Simulation summary

Ru(dmbd)(CO)2 adsorbed on Ru(0001), dmbd: 2,3-dimethylbutadiene by rev-vdW-DF2 (remark: this method missed its lab check) -> formation energy (against Ru(s), CH4(g), H2O(g) and H2(g)) 6.28 eV
NH2 on EtCp-precovered Ir(111) (1.2 EtCp/nm²), 1.61 nm² surface supercell by r²SCAN+rVV10//rev-vdW-DF2 (remark: the same calculation in rev-vdW-DF2 missed its lab check on clean surfaces) -> formation energy (against NH3(g) and H2(g)) -0.37 eV
nitrogen-on-oxygen substitutional defect in Ga2O3 (amorphous), O site, d(Ga–O) = 1.86, 1.90, 1.92 Å in the defect-free cell, E_F = E_CBM, chemical potentials from ½N2 and ½O2 by r2SCAN (remark: a learned potential made the glass; not checked against measurements, and a related check on crystals missed; a single hole may be bound too weakly; one site in one model) -> formation energy (charge 0) 4.84 eV
CH3C(N)NC(CH2)CH2 on Cu(111) by RPBE//rev-vdW-DF2 (remark: the same calculation in rev-vdW-DF2 missed its lab check) -> formation energy (against CH4(g), NH3(g) and H2(g)) 8.89 eV
F_O in amorphous In-Ga oxide (In:Ga = 3:1), O site, d(In–O) = 2.06, 2.07, 2.10 Å in the defect-free cell, E_F = E_CBM, chemical potentials from ½F2 and ½O2 by r2SCAN (remark: a learned potential made the glass; not checked against measurements; one site in one model) -> formation energy (charge +1) -1.72 eV
V_O + 1H defect complex in low-density a-InGaZnO4, ρ = 4.75 g cm⁻³, mean over sites, Fermi level at the conduction band minimum, against ½O2 and ½H2 by DD-PBE0 (remark: a learned potential made the glass; not checked against measurements; some of its traps are shallow in r2SCAN, and may ionise in a larger cell) -> formation energy (charge -1) 3.54 eV
ScHCp2 adsorbed on Al/Sc-terminated Al3Sc(111) by RPBE//rev-vdW-DF2 (remark: the same calculation in rev-vdW-DF2 missed its lab check) -> formation energy (against Sc(s), CH4(g) and H2(g)) 10.55 eV
one N atom replacing one O atom in amorphous In-Ga-Zn oxide (In:Ga:Zn atomic ratio 3:2:1), host O site with Ga/Zn/Zn/In neighbours originally at 1.87/2.04/2.09/2.10 Å, E_F at CB minimum, w.r.t. ½N2 and ½O2 by HSE06 (remark: a learned potential made the glass; not checked against measurements, and a related check on crystals missed; one site in one model) -> formation energy (charge -1) 3.94 eV
CHCHCHCHC on Si-terminated C54-TiSi2(111) by r²SCAN+rVV10//rev-vdW-DF2 (remark: the same calculation in rev-vdW-DF2 missed its lab check; the surface itself rearranges) -> formation energy (against CH4(g) and H2(g)) 6.40 eV
acac adsorbed on Co/Si-terminated CoSi2(110), acac: acetylacetonate by r²SCAN+rVV10//rev-vdW-DF2 (remark: the same calculation in rev-vdW-DF2 missed its lab check) -> formation energy (against CH4(g), H2O(g) and H2(g)) 3.98 eV
oxygen interstitial in a-In2O3, site that forms a peroxide in charge state 0, with O–In bond lengths of 2.13 and 2.21 Å for one O and 2.18 and 2.28 Å for the other, E_F at the CBM, referenced to ½O2 by HSE06 (remark: a learned potential made the glass; not checked against measurements, and a related check on crystals missed; one site in one model) -> formation energy (charge 0) 0.65 eV, formation energy (charge -2) 0.03 eV
one N atom replacing one O atom in amorphous In-Ga-Zn oxide (In:Ga:Zn atomic ratio 4:2:3), O site with Zn–O = 2.08 Å and In–O = 2.11, 2.18, 2.21 Å before defect formation, E_F = E_CBM, chemical potentials from ½N2 and ½O2 by r2SCAN (remark: a learned potential made the glass; not checked against measurements, and a related check on crystals missed; a single hole may be bound too weakly; one site in one model) -> formation energy (charge 0) 4.85 eV
CHCC on Co(0001) by RPBE//rev-vdW-DF2 (remark: the same calculation in rev-vdW-DF2 missed its lab check) -> formation energy (against CH4(g) and H2(g)) 5.47 eV
Al(acac) adsorbed on Mo(110), acac: acetylacetonate by r²SCAN+rVV10//rev-vdW-DF2 (remark: the same calculation in rev-vdW-DF2 missed its lab check) -> formation energy (against Al(s), CH4(g), H2O(g) and H2(g)) 1.88 eV
atomic Ti adsorbed on Al-terminated γ-TiAl(110) by optB88-vdW//rev-vdW-DF2 (remark: the same calculation in rev-vdW-DF2 missed its lab check) -> formation energy (against Ti(s)) 0.57 eV
N on O's site in amorphous In-Ga-Zn oxide (In:Ga:Zn = 2:1:1), at an O site originally bonded to Ga at 1.79 Å, Zn at 1.93 Å, In at 2.08 Å, Fermi level at the conduction band minimum, against ½N2 and ½O2 by HISS (remark: a learned potential made the glass; not checked against measurements, and a related check on crystals missed; one site in one model) -> formation energy (charge +1) 5.89 eV, formation energy (charge -1) 4.57 eV
CH3N(CH2)CH3 adsorbed on CoAl(110) exposing both Al and Co atoms by r²SCAN+rVV10//rev-vdW-DF2 (remark: the same calculation in rev-vdW-DF2 missed its lab check; the slab's lower magnetic state isn't used) -> formation energy (against CH4(g), NH3(g) and H2(g)) 2.20 eV
F_O in amorphous In-Ga oxide (In:Ga = 1:2), site: O, original coordination: 2 Ga (1.89, 2.10 Å) + 2 In (2.21, 2.24 Å), Fermi level: CBM, reference states: ½F2 and ½O2 by r2SCAN (remark: a learned potential made the glass; not checked against measurements; one site in one model) -> formation energy (charge +1) -1.17 eV
O vacancy close to the interface of a HfO2/SiO2 gate stack on Si0.75Ge0.25(001) biaxially strained to match Si, 0.1 Å into the amorphous SiO2 from interface 1, the upper (001) face of Si0.75Ge0.25 against SiO2, at a site bonded to 2 Si, Fermi level at the VBM of Si0.75Ge0.25, against O2 molecules by HISS (remark: one site in one model; not checked against measurements) -> formation energy (charge 0) 4.88 eV, formation energy (charge -1) 8.03 eV, formation energy (charge -2) 9.62 eV
Al(CH3)Cl(ads) on RuAl(100) with Al termination by r²SCAN+rVV10//rev-vdW-DF2 (remark: the same calculation in rev-vdW-DF2 missed its lab check) -> formation energy (against Al(s), CH4(g), HCl(g) and H2(g)) -1.31 eV
+2 charge state of a peroxide created by self-trapping of holes in a-In-Ga-O (In-to-Ga ratio of 1 to 1), on atoms up to a few Å from a valence-band-edge O atom initially bound to Ga at 1.87 Å and to In at 2.04 and 2.23 Å, Fermi energy at the conduction band edge, with respect to the perfect film by HSE06 (relaxed in HSE06) (remark: a learned potential made the glass; not checked against measurements, and a related check on crystals missed; one site in one model) -> formation energy (charge +2) 2.37 eV
adsorbed cyclo-CH2CH2CH2CH2CH on hexagonal MoSi2(10-11) with Si termination by optB88-vdW//rev-vdW-DF2 (remark: the same calculation in rev-vdW-DF2 missed its lab check) -> formation energy (against CH4(g) and H2(g)) 3.10 eV
F interstitial in amorphous Ga-Zn-O (Ga:Zn = 5:1), fluoride site in the -1 state, F bound to 2 Ga (1.93, 1.93 Å), E_F at the CB edge, ref. ½F2 by HISS (remark: a learned potential made the glass; not checked against measurements; one site in one model) -> formation energy (charge -1) -4.05 eV
one H atom captured in an O vacancy in a-InGaZnO_x (In:Ga:Zn = 1:3:2), mean over sites, Fermi level at the conduction band minimum, against ½O2 and ½H2 by r2SCAN (remark: a learned potential made the glass; not checked against measurements) -> formation energy (charge +1) 3.67 eV
Cl interstitial in amorphous In-Zn-O (In:Zn = 1:1), where at net charge -1 it sits as a chloride ion forming 2.33 Å, 2.61 Å and 2.72 Å Cl–Zn bonds, electron chemical potential at the CBM, referred to (1/2)Cl2 by HSE06 (remark: a learned potential made the glass; not checked against measurements; one site in one model) -> formation energy (charge -1) -0.30 eV
SiH2N(C(CH3)(NCH3))(CH3) at the Co/Si-terminated CoSi(100) surface by r²SCAN+rVV10//rev-vdW-DF2 (remark: the same calculation in rev-vdW-DF2 missed its lab check; the slab's lower magnetic state isn't used) -> formation energy (against CH4(g), NH3(g), SiH4(g) and H2(g)) 1.96 eV
one N atom replacing one O atom in amorphous In-Ga-Zn oxide (In:Ga:Zn atomic ratio 10:1:1), O site, d(In–O) = 2.07, 2.10, 2.16 Å in the defect-free cell, E_F = E_CBM, chemical potentials from ½N2 and ½O2 by HSE06 (relaxed in HSE06) (remark: a learned potential made the glass; not checked against measurements, and a related check on crystals missed; one site in one model) -> formation energy (charge +1) 5.24 eV, formation energy (charge 0) 4.47 eV, formation energy (charge -1) 4.84 eV
one excess H2O in molecular or dissociated (2 OH) form in a-InGaZnO (In/Ga/Zn = 2/1/2), at a site beside a void where it rests at charge 0 as two hydroxyls, with O bonded to Ga at 2.10 Å, Zn at 2.19 Å, In at 2.28 Å, and O bonded to Ga at 1.92 Å, Zn at 2.20 Å, In at 2.22 Å, Fermi level at the conduction band minimum, against water vapour by HSE06 (remark: a learned potential made the glass; not checked against measurements, and a related check on crystals missed; without dispersion; one site in one model) -> formation energy (charge 0) -0.31 eV
Al(CH3)2* on Al/Ni-terminated NiAl(110) precovered with 12.8 Al*/nm², 0.94 nm² surface supercell by rev-vdW-DF2 (remark: this method missed its lab check on clean surfaces; an adsorbed state may be short-lived) -> formation energy (against Al(s), CH4(g) and H2(g)) 0.74 eV, change in adsorption energy from the clean surface (positive if weaker) 0.53 eV
interstitial F in amorphous In-Zn oxide (In:Zn = 1:5), at a site where it rests at charge -1 as a fluoride ion, with F bonded to Zn at 2.04 Å, Zn at 2.16 Å, Zn at 2.33 Å, Fermi level at the conduction band minimum, against ½F2 by HSE06 (remark: a learned potential made the glass; not checked against measurements; one site in one model) -> formation energy (charge -1) -2.95 eV
CCHC adsorbed on the Rh(111) surface precovered with 4.0 × 10^14 I atoms/cm², 1.01 nm² surface supercell by rev-vdW-DF2 (remark: this method missed its lab check on clean surfaces) -> formation energy (against CH4(g) and H2(g)) 4.42 eV, change in adsorption energy from the clean surface (positive if weaker) 0.56 eV
SiHCl2(ads) on NbSi2(10-12) with Si termination by optB88-vdW//rev-vdW-DF2 (remark: the same calculation in rev-vdW-DF2 missed its lab check) -> formation energy (against HCl(g), SiH4(g) and H2(g)) -2.51 eV